DFT results

BaYCuTe3 (Cmcm); r²SCAN+rVV10; Ba 5p electron count per atom (filled states): 6.0; barycentre of the filled part of the Ba 5p band referenced to the valence band edge Ev: -13.70 eV; Y 4d electron count per atom (filled states): 1.9; Cu 3d electron count per atom (filled states): 9.8; barycentre of the filled part of the Cu 3d band referenced to the valence band edge Ev: -2.18 eV; Te 5s electron count per atom (filled states): 1.8